First-principles data

rev-vdW-DF2 gives the reaction Ru(C2H5)Cp(CO)* → RuCp(CO)* + C2H5* on Ru(10-15) (remark: this method missed its lab check; the barrier may be far too high, as the path may not begin at the reactant's lowest pose) an activation energy from the adsorbed reactant of 0.66 eV.
RPBE//rev-vdW-DF2 gives the bond-breaking step MoOCl₄* → MoCl₄* + oxygen adatom on molybdenum (110) with a preadsorbed C₂H₅ density of 3.6 nm⁻² (slab area 1.12 × 10⁻¹⁴ cm² per cell) (remark: the layer rearranges into a higher form than its reference, and a lower one may exist; an adsorbed state may be short-lived; it may split as it lands; the barrier may be too high, as the path starts above the reactants' lowest state) an activation energy from the adsorbed reactant of 0.51 eV.